{"compound": "gas-phase reaction ZrF(OMe)3 → Zr(OMe)3 + F", "method": "a collision-limit estimate on r²SCAN-D4//PBE0-D3(BJ)", "remark": "not checked against measurements", "upper-bound log10 k(p→∞) at 200 °C, with k in s⁻¹": -52.8, "upper-bound log10 k(p→∞) at 300 °C, with k in s⁻¹": -40.5, "upper-bound log10 k(p→∞) at 400 °C, with k in s⁻¹": -31.8}